First-principles data

According to B3LYP+SOC, MgHgTe₂ (P4̄m2) ((001) in-plane biaxial strain of +0.5%) (remark: without LO-TO splitting) has a highest phonon wavenumber at q = 0 (without LO–TO splitting) of 236 cm⁻¹.